Within r2SCAN + SOC, orthorhombic LaPdIn2 (space group Cmcm) (r2SCAN-relaxed structure, a < c < b) is found to have a resistivity–mean free path product for transport along a, constant-λ approximation of 18.1 ×10⁻¹⁶ Ω m², a ρ₀λ product along b (constant mean free path approximation) of 17.6 ×10⁻¹⁶ Ω m², a (ρ₀λ)_c, constant mean free path of 18.9 ×10⁻¹⁶ Ω m² and a ρλ product (constant mean free path, from the direction-averaged conductivity) of 18.2 ×10⁻¹⁶ Ω m². Within LAK, CaCu2Ge2 (space group I4/mmm) (remark: not checked against measurements) is found to have a resistivity–mean free path product for transport along a, constant-λ approximation of 14.6 ×10⁻¹⁶ Ω m², a (ρ₀λ)_c, constant mean free path of 9.89 ×10⁻¹⁶ Ω m² and an orientation-averaged ρ₀λ figure of merit in the constant-mean-free-path approximation of 12.6 ×10⁻¹⁶ Ω m².